Simulation summary

We ran SevenNet-l3i5 (machine-learned potential) on ordered NbVGe0.5Si0.5 (P4mm, no. 99) and found that its second-order elastic constant C11 is 211.9 GPa, its second-order elastic constant C12 is 214.2 GPa, its second-order elastic constant C13 is 149.3 GPa, its second-order elastic constant C33 is 388.9 GPa and its second-order elastic constant C44 is 72.70 GPa.

When Hf2N (P42/mnm) is calculated with MACE-MPA-0 (machine-learned potential) (remark: doubtful: the cell is unstable against strain in DFT), the second-order elastic constant C11 is 121.8 GPa, the second-order elastic constant C12 is 368.3 GPa, the second-order elastic constant C13 is 155.8 GPa, the second-order elastic constant C33 is 419.4 GPa and the second-order elastic constant C44 is 124.8 GPa.

We ran SevenNet-0 (machine-learned potential) on FePd (Pm-3m) (remark: not the ground state) and found that its second-order elastic constant C11 is 126.6 GPa, its second-order elastic constant C12 is 165.4 GPa and its second-order elastic constant C44 is 60.50 GPa.

We ran PET-MAD-S 1.6 (machine-learned potential) on Al7CCl12 (R-3) and found that its second-order elastic constant C11 is 48.55 GPa, its second-order elastic constant C12 is 44.25 GPa, its second-order elastic constant C13 is 24.55 GPa, its second-order elastic constant C33 is 75.42 GPa and its second-order elastic constant C44 is -1.09 GPa.

When ordered MnSe0.5Te0.5 (P-4m2, no. 115) is calculated with DFT (PBE) (remark: not the ground state), the second-order elastic constant C11 is 66.15 GPa, the second-order elastic constant C12 is 30.43 GPa, the second-order elastic constant C13 is 39.87 GPa, the second-order elastic constant C33 is 55.68 GPa, the second-order elastic constant C44 is 18.21 GPa and the Hill-averaged Poisson ratio is 0.368.

We ran DFT (PBEsol) on Pb3NP (Pm-3m) (remark: doubtful: the cell is unstable against strain in DFT) and found that its second-order elastic constant C11 is -9.22 GPa, its second-order elastic constant C12 is 95.84 GPa and its second-order elastic constant C44 is 7.06 GPa.

We ran DFT-LDA on InBN2 (P3m1, no. 156) (remark: doubtful: the cell is unstable against strain in DFT) and found that its second-order elastic constant C11 is 76.33 GPa, its second-order elastic constant C12 is 309.5 GPa, its second-order elastic constant C13 is 118.2 GPa, its second-order elastic constant C33 is 599.2 GPa and its second-order elastic constant C44 is 54.99 GPa.

When ReSnS4 (P-6m2, no. 187) is calculated with rVV10 (remark: doubtful: the cell is unstable against strain in DFT), the second-order elastic constant C11 is 142.6 GPa, the second-order elastic constant C12 is 86.66 GPa, the second-order elastic constant C13 is 12.67 GPa, the second-order elastic constant C33 is 51.79 GPa and the second-order elastic constant C44 is -24.07 GPa.

We ran PET-OMat-S (machine-learned potential) on Au6BSi2 (P-62m, no. 189) and found that its second-order elastic constant C11 is 57.28 GPa, its second-order elastic constant C12 is 68.64 GPa, its second-order elastic constant C13 is 55.11 GPa, its second-order elastic constant C33 is 207.3 GPa and its second-order elastic constant C44 is -4.79 GPa.

When AlCuCdNi (F-43m, no. 216) is calculated with MACE-MPA-0 (machine-learned potential), the second-order elastic constant C11 is 90.45 GPa, the second-order elastic constant C12 is 117.2 GPa and the second-order elastic constant C44 is 49.85 GPa.

We ran SevenNet-0 (machine-learned potential) on Ba2TiNbS6 (P-3m1) and found that its second-order elastic constant C11 is 67.48 GPa, its second-order elastic constant C12 is 30.80 GPa, its second-order elastic constant C13 is 21.80 GPa, its second-order elastic constant C33 is 94.87 GPa and its second-order elastic constant C44 is -5.20 GPa.

When Zn2AsI (R-3m, no. 166) is calculated with PET-MAD-S 1.6 (machine-learned potential), the second-order elastic constant C11 is 93.45 GPa, the second-order elastic constant C12 is 40.82 GPa, the second-order elastic constant C13 is 22.45 GPa, the second-order elastic constant C33 is 92.07 GPa and the second-order elastic constant C44 is 8.51 GPa.

When PdAg2H4 (I4/mmm, no. 139) is calculated with PET-OMat-S (machine-learned potential), the second-order elastic constant C11 is 119.6 GPa, the second-order elastic constant C12 is 27.80 GPa, the second-order elastic constant C13 is 54.35 GPa, the second-order elastic constant C33 is 107.8 GPa and the second-order elastic constant C44 is -20.20 GPa.

When BaMo2As2 (I4/mmm) is calculated with optB88-vdW (remark: doubtful: the cell is unstable against strain in DFT), the second-order elastic constant C11 is 108.3 GPa, the second-order elastic constant C12 is 120.7 GPa, the second-order elastic constant C13 is 60.70 GPa, the second-order elastic constant C33 is 125.2 GPa and the second-order elastic constant C44 is 34.71 GPa.

When Ga5SbN4As2 (P3m1) is calculated with PET-MAD-S 1.6 (machine-learned potential), the second-order elastic constant C11 is 170.7 GPa, the second-order elastic constant C12 is 85.76 GPa, the second-order elastic constant C13 is 28.42 GPa, the second-order elastic constant C33 is 118.5 GPa and the second-order elastic constant C44 is -6.67 GPa.

When Ag2Au2PdSb (P-4m2, no. 115) is calculated with PET-MAD-S 1.6 (machine-learned potential), the second-order elastic constant C11 is 84.03 GPa, the second-order elastic constant C12 is 99.59 GPa, the second-order elastic constant C13 is 87.20 GPa, the second-order elastic constant C33 is 116.2 GPa and the second-order elastic constant C44 is 15.83 GPa.

We ran PBEsol+D3 on Na2O (Pn-3m, no. 224) (with the lattice vectors of Ag2O) and found that its second-order elastic constant C11 is 40.97 GPa, its second-order elastic constant C12 is 65.62 GPa and its second-order elastic constant C44 is 6.38 GPa.

When YBr (P-3m1, no. 164) is calculated with r²SCAN+D3(BJ) (remark: doubtful: the cell is unstable against strain in DFT), the second-order elastic constant C11 is 34.10 GPa, the second-order elastic constant C12 is 52.56 GPa, the second-order elastic constant C13 is 9.31 GPa, the second-order elastic constant C33 is 38.36 GPa and the second-order elastic constant C44 is 2.49 GPa.

We ran MACE-MPA-0 (machine-learned potential) on InCuPd (P3m1, no. 156) and found that its second-order elastic constant C11 is 198.8 GPa, its second-order elastic constant C12 is 101.5 GPa, its second-order elastic constant C13 is 72.39 GPa, its second-order elastic constant C33 is 165.0 GPa and its second-order elastic constant C44 is 30.63 GPa.

When SnLiCsN2 (P-4m2, no. 115) is calculated with PET-OMat-S (machine-learned potential), the second-order elastic constant C11 is 106.9 GPa, the second-order elastic constant C12 is 28.98 GPa, the second-order elastic constant C13 is 22.05 GPa, the second-order elastic constant C33 is 79.29 GPa and the second-order elastic constant C44 is -5.21 GPa.

We ran MACE-MPA-0 (machine-learned potential) on ordered In0.5Ga0.5AlSe3 (R3, no. 146) and found that its second-order elastic constant C11 is 86.35 GPa, its second-order elastic constant C12 is 62.42 GPa, its second-order elastic constant C13 is 21.82 GPa, its second-order elastic constant C33 is 55.82 GPa and its second-order elastic constant C44 is -1.70 GPa.

When GeTi (Pm-3m) is calculated with BLYP (remark: doubtful: the cell is unstable against strain in DFT), the second-order elastic constant C11 is -43.19 GPa, the second-order elastic constant C12 is 169.0 GPa and the second-order elastic constant C44 is -136.0 GPa.

When HgCuPt2 (Fm-3m, no. 225) is calculated with PET-MAD-S 1.6 (machine-learned potential), the second-order elastic constant C11 is 163.3 GPa, the second-order elastic constant C12 is 188.1 GPa and the second-order elastic constant C44 is 50.47 GPa.

We ran MACE-MPA-0 (machine-learned potential) on SnO (F-43m, no. 216) (remark: doubtful: the cell is unstable against strain in DFT) and found that its second-order elastic constant C11 is 61.53 GPa, its second-order elastic constant C12 is 61.37 GPa and its second-order elastic constant C44 is -20.97 GPa.